DFT results

formula; symmetry; case; method; remark; result
gas-phase dissociation Ta(NtBu)(NMe2)2 → Ta(NMe2)2 + NtBu; -; -; B2GP-PLYP-D3(BJ)//ωB97X-D3(BJ); not checked against measurements; bond strength (BDE, 0 K) 6.16 eV
Si-terminated TaSi2(10-12) slab carrying adsorbed Ta(CH3C(CH2)(CH3)N); -; -; optB88-vdW//rev-vdW-DF2; the same calculation in rev-vdW-DF2 missed its lab check; formation energy ΔEf with respect to solid tantalum and gaseous CH4, NH3 and H2 2.04 eV
wurtzite Al0.75Sc0.25N:Si with 6.25% cation-site substitution and 2.08% of cation sites vacant for charge compensation; -; (0001) film, equibiaxial strain 0%, one SQS realization, cell contents Al32Sc12Si3N48; DFT (LDA); not checked against measurements; "lattice constant a 3.194 Å; c 4.938 Å"
the reaction AlH3Cl* → AlH2Cl* + H* on Al-terminated RuAl(100); -; -; harmonic transition-state theory on RPBE//rev-vdW-DF2; -; "log₁₀ of the forward rate constant kf (s⁻¹) at 200 °C 4.5; log₁₀ of the forward rate constant kf (s⁻¹) at 300 °C 6.2; log₁₀ of the forward rate constant kf (s⁻¹) at 400 °C 7.3; log10 of the backward rate constant in site⁻¹ s⁻¹ at 300 °C and unit coverages 8.9"
OH- and NH-terminated β-Si3N4(0001) (6.0 OH/nm², 6.0 NH/nm²); -; reaction O-H* + MoOF4 → O-MoOF3* + HF, supercell area of 1.50 nm²; HSE06-D3(BJ)//r2SCAN+rVV10; "r2SCAN+rVV10 missed its lab check on barriers; from a constrained structure, not a true saddle; the slab has a lower form"; transition-state energy relative to the separated reactants 0.08 eV
Li adatom on free-standing DV-graphene with 4 rim C atoms exchanged for O; -; at its final position after adsorption; r2SCAN+rVV10; this method missed its lab check; d⊥ from the sheet mid-plane 0.01 Å
isolated neutral Na–Tc diatomic system; -; lowest electronic state obtained, classical binary collision, repulsive part of the potential only, energy in the centre-of-mass frame; scalar-relativistic ωB97M-V; not checked against measurements; "MTCS at 100 eV 3.42 Å²; MTCS at 300 eV 1.94 Å²; MTCS at 1000 eV 0.960 Å²; MTCS at 3000 eV 0.453 Å²"
hydroxylated monoclinic-phase HfO2 (001), bridging OH site density 7.6 per nm²; -; reaction O-H* + HfCl4 → O-HfCl3* + HCl (first ligand exchange), surface supercell of 1.06 nm²; ωB97M-V//r2SCAN+rVV10; "r2SCAN+rVV10 missed its lab check on barriers; a higher saddle may lie on the way; a lower path may exist; the saddle covers only a later part of the step"; "energy barrier measured from the adsorbed state 1.58 eV; transition-state energy relative to the separated reactants -1.50 eV; backward barrier from the adsorbed products 0.69 eV"
the reaction CH3N* → CH2N* + H* on Rh(111); -; -; r2SCAN+rVV10//rev-vdW-DF2; "the same calculation in rev-vdW-DF2 missed its lab check; the slab's lower magnetic state isn't used"; energy barrier for the surface reaction from the adsorbed initial state 0.84 eV
α-cristobalite SiO2(101) surface with 4.9 single silanol groups per nm²; -; "band of the C-C stretch of CH bonded to two C and Ru (the higher in wavenumber of 2 such; 2 modes per cell) at the reacting site after the step O-H* + RuCp2 → O-Ru(C5H5)* + CpH, simulation cell of 1.6 nm²"; r2SCAN+rVV10; the product may have lower forms; "mean bond distance of the stretching bonds 1.436 Å; Cartesian IFC between the bonded atoms in the bond direction 27.5 eV/Å²; relative contribution of the named vibration to the band 70 %"
otherwise Cl-covered Si(001)-2×1; -; "reaction C2H4(g) → C2H4* (addition to dangling bonds; one C atom bonds to each site) at the two atoms of one dimer (bare Ge and bare Ge), 2.36 nm² cell"; transition-state theory on ωB97M-V//r2SCAN+rVV10 with a CCSD(T) cluster correction; r2SCAN+rVV10 missed its lab check on barriers; log10[k(1000 °C)/s⁻¹], starting from the adsorbed state 10.9
non-crystalline In-Ga oxide of metal composition In:Ga = 1:2; -; "O atom (bonded to 2 In and 1 Ga; 2.37 Å from the defect) at interstitial H (charge -1; as a hydroxyl; nearest metals In at 2.6 Å, In at 2.7 Å, Ga at 2.9 Å, Ga at 3.0 Å and Ga at 3.2 Å)"; LAK on r2SCAN geometries; "such values missed their lab check; a learned potential made the glass; metals trap two of the electrons, and in HSE06 such forms are almost never as stable as charge +1; includes a lasting rearrangement of the glass"; ¹⁷O quadrupolar coupling constant C_Q 6.08 MHz
reaction Al(CH3)2(Cp)* → Al(CH3)2* + (Cp)* on Al-terminated θ-CuAl2(001); -; -; RPBE//rev-vdW-DF2; "DFT didn't follow the whole path; the top lies below the separated reactants or products"; saddle-point energy with respect to the gaseous reactant 0.43 eV
bare Co(0001) surface; -; "O atom (bonded to C, and to Co of the surface; one of 3 alike) of intact adsorbed Mo(CO)6, adsorption density 1.19 nm⁻²"; r2SCAN+rVV10; at best metastable, as a reacted form is lower; "internuclear distance of the oxygen-carbon bond 1.23 Å; r(O_ads–Co_surf) 2.09 Å; height relative to the topmost heavy atom of the surface before adsorption 2.1 Å"
orthorhombic nickel boride (Ni3B); Pnma; -; r2SCAN+rVV10//rev-vdW-DF2; not checked against measurements; "Gibbs free energy of formation at 200 °C (harmonic approximation) -0.257 eV/atom; Gibbs free energy of formation at 300 °C (harmonic approximation) -0.259 eV/atom; Gibbs free energy of formation at 400 °C (harmonic approximation) -0.261 eV/atom"
SiC; P63mc; slip by 1/3[-1100] on (0001), 4H polytype, in the glide set, with 10×10²⁰ free holes per cm³; DFT-r2SCAN; not checked against measurements; "γ_usf with in-plane atomic positions held fixed and relaxation along the plane normal 2601 mJ/m²; fractional slip displacement at the energy maximum, relaxed only along the plane normal 0.5; peak restoring shear stress from the GSFE curve, normal-only relaxation 45.42 GPa; generalized stacking fault energy (GSFE) at the end of the slip path, relaxed only normal to the fault plane 13.1 mJ/m²"
gas-phase reaction Ge(dmamp)2 + HF → GeF(dmamp) + Hdmamp; -; dmamp: 1-dimethylamino-2-methyl-2-propoxo; PBE0-D3(BJ); not checked against measurements; "ΔH(298 K) of reaction -32.3 kJ mol⁻¹; reaction entropy change at 298 K, 1 bar 61 J/(mol K)"
Mo; Im-3m; in shear on (123) along [-1-11], other stresses relaxed; RPBE; -; "true (Cauchy) shear stress when sheared by 19.2% 14.7 GPa; true (Cauchy) shear stress when sheared by 21% 14.2 GPa"
non-crystalline HfO2 layer over a non-crystalline SiO2 underlayer; -; "Si atom (bonded to 4 O at 1.57 to 1.74 Å; 2.2 Å from the defect's centre; 1.6 Å into the amorphous SiO2 from the interface) at an O vacancy (charge +2; 3.1 Å into the amorphous SiO2 from the interface) in a stack"; PBEsol ΔSCF on HSE06 geometries; "atoms' shifts narrowly missed their lab check; one small model of the interface; includes a wider rearrangement of the stack; the frozen core made Si's shifts 12% too large in test molecules; not converged with the cell's size"; "change in the same atom's Si 2p binding energy on introducing the defect 0.26 eV; initial-state Si 2p binding energy shift relative to the same atom in the defect-free structure 0.28 eV"
Si–Cl bond cleavage by HF2⁻ in aqueous solution in the Si(OSiH3)3-Cl cluster model of SiO2 with residual Cl; -; 3 additional explicit H₂O, etchant at 1 mol L⁻¹, associative reaction path; ωB97M-V/C-PCM//B3LYP-D4; this method missed its lab check; "free energy of the pre-reaction complex with respect to the isolated reactants at 25 °C 43.3 kJ mol⁻¹; ΔG of TS1 for Si-F bond formation at 25 °C with respect to the separate reactants 40.7 kJ mol⁻¹; relative Gibbs energy of the intermediate adduct (25 °C, separated reactants taken as zero) 5.3 kJ mol⁻¹; ΔG of TS2 vs. separated reactants (Si–Cl cleavage, 25 °C) 10.6 kJ mol⁻¹; product-complex free energy at 25 °C, referenced to the free reactants -49.1 kJ mol⁻¹"
Mo_4 cluster on the clean Ti-terminated TiN(111) surface; -; lowest-energy structure found, unreacted with the surface; RPBE; "the same calculation in r2SCAN+rVV10 missed its lab check; the program warned about an electronic state; the slab's magnetism may be an artefact"; "per-atom dissociation energy of the supported cluster into isolated adatoms 0.89 eV; adatom detachment energy (one atom, final state an isolated adatom) 1.28 eV"
interstitial H in amorphous Ga2O3; -; 180-atom sample no. 7; HISS; "a learned potential made the glass; not checked against measurements"; "position of the (+1/-1) defect level below the bottom of the conduction band (energetically most favourable site for each charge, hydride centres only at -1) 0.06 eV; EC − ε(+1/-1) with each charge state at its lowest-energy site 0.45 eV"
interstitial N at the (103)[010] symmetric tilt grain boundary in C11b MoSi2; -; solute concentration at the boundary of 1 atom/0.99 nm²; DFT-r2SCAN; not checked against measurements; "Rice-Wang ΔW_sep per solute, no solute migration to a better surface site after cleavage (< 0 embrittling) -2.65 eV; change in work of separation per unit area (solute left in its as-cleaved position) -0.43 J m⁻²; E_seg^FS of an interstitial solute from bulk MoSi2, solute kept at its as-cleaved position (negative = bound) -4.04 eV"
orthorhombic niobium boride (Nb2B3); Cmcm; -; optB88-vdW//rev-vdW-DF2; not checked against measurements; formation enthalpy at 298 K including harmonic vibrational contributions -0.740 eV/atom